Computed values

monoclinic Br₃LiPb in P2₁/m by HSE06 -> calculated widest band gap in the vicinity of the Fermi level 3.879 eV, calculated electronic gap between occupied and empty levels 3.879 eV
monoclinic CuPtZn₃ (001) in C2/c, 8.7 Å slab by HISS -> WF 4.8 eV
orthorhombic Ag₂SnTe₃ (010) in Fdd2, 13.5 Å slab by r2SCAN -> electron affinity χ 4.7 eV
TiTe4 in P4/mcc, (110) surface, 18.2 Å film by PBEsol -> electronic density of states near the Fermi level (within about 0.2 eV) 0.249 states/eV per atom
monoclinic Ga₉Ir₂ in Pc, Si-for-Ga substitution (Si_Ga) (site 4 of 9), 1 out of 36 by r2SCAN -> substitution energy E_sub 0.3 eV
rhombohedral Ga₈GePt₆ in R3̄, Ni-for-Pt substitution (Ni_Pt), 1 out of 12 by MACE-MPA-0 (machine-learned potential) -> substitution energy E_sub 0.6 eV
S₂Sb, isolated sheet by LDA -> electron affinity χ 3.7 eV
orthorhombic Se₄SnZr in Pmn2₁, isolated sheet, 2-layer by optB88-vdW -> energy of cleavage 0.4 J m⁻²
tetragonal HgS₃Sn₂ in I4/mmm, neutral S-on-Sn antisite (S_Sn), simulation box of 30 atoms by r2SCAN -> electronic density of states near the Fermi level (within about 0.4 eV) 0.309 states/eV per atom
cubic AlH₆LiRb₂ in Fm3̄m, Cs-for-Rb substitution (Cs_Rb), 1 out of 8 by B1WC -> calculated widest band gap in the vicinity of the Fermi level 3.199 eV, calculated electronic gap between occupied and empty levels 3.199 eV
orthorhombic In₂SSe in Imm2 by r2SCAN+D3(BJ) -> conduction-band effective mass 0.15 m₀
hexagonal CNbRuZr (112̄0) in P6̄m2, 6.2 Å slab by EV93 -> electronic density of states near the Fermi level (within about 0.2 eV) 0.599 states/eV per atom
Nb2CSi in P63/mmc, (11-20) surface, 4.8 Å film by rev-vdW-DF2 (remark: doubtful: it includes the strain energy of another functional's geometry) -> surface energy per unit area 2.6 J m⁻²
CsAgZrF6 in P312, neutral Ar interstitial, 27-atom cell, from the pure elements by SevenNet-l3i5+D3(BJ) (machine-learned potential) -> E_form -0.2 eV
orthorhombic Ru₆Si₅Ti (010) in Cmmm, 6.2 Å slab by r2SCAN+SOC -> WF 4.9 eV
Hf2As in P4/nmm by TPSS (remark: doubtful) -> electronic density of states near the Fermi level (within about 0.4 eV) 0.545 states/eV per atom
orthorhombic AgAlCu₂ (100) in Pmmn, 12.9 Å slab by PBEsol+D3(BJ) (remark: doubtful: it includes the strain energy of another functional's geometry) -> surface energy per unit area 2.2 J m⁻²
trigonal Ba₃O₉TiZr₂ in P3̄m1, neutral interstitial Ba (Baᵢ), simulation box of 30 atoms by r2SCAN -> calculated widest band gap in the vicinity of the Fermi level 2.674 eV, calculated electronic gap between occupied and empty levels 0.000 eV
tetragonal GaGe₂V₅ in I4/mcm by PET-MAD-S 1.6 (machine-learned potential) -> arithmetic mean of the Voigt and Reuss shear moduli 97.06 GPa, Hill Young's modulus EH 243.9 GPa, C11 341.7 GPa, C12 100.5 GPa, C13 84.16 GPa, C33 289.7 GPa
L12-ordered Fe₃Pt, Mg-for-Pt substitution (Mg_Pt), 1 out of 8 by r2SCAN -> electronic density of states near the Fermi level (within about 0.4 eV) 0.846 states/eV per atom, spin polarization near the Fermi level -72.56 %, total spin magnetic moment of the cell 73.04 μB, maximum spin magnetic moment on a single atom 3.060 μB
BaIn4Ge2 in P42/mnm by PET-OMat-S (machine-learned potential) (remark: without LO-TO splitting) -> maximum zone-center phonon frequency (no LO-TO splitting) 139 cm⁻¹
trigonal AsO₆PbV in P312, neutral interstitial Li (Liᵢ), simulation box of 27 atoms by optB88-vdW+SOC -> total spin magnetic moment of the cell 0.999 μB, maximum spin magnetic moment on a single atom 0.318 μB, maximum absolute site-resolved orbital moment m_orb 0.001 μB
cubic Pu₄S₃Se in Pm3̄m, neutral vacant Pu site (Va_Pu) (next to 6 S), simulation box of 32 atoms by LDA -> electronic density of states near the Fermi level (within about 0.4 eV) 2.776 states/eV per atom, spin polarization near the Fermi level 88.73 %, total spin magnetic moment of the cell 81.98 μB, maximum spin magnetic moment on a single atom 4.822 μB
tetragonal Cu₂HgS₄Sn in I4̄2m, Ge-for-Cu substitution (Ge_Cu), 1 out of 8 by r2SCAN -> unit-cell parameter a 5.661 Å, cell length c 11.05 Å, doped-site bond distance d_avg, averaged over the 4 nearest neighbours 2.600 Å, change in cell volume per atom 3.733 %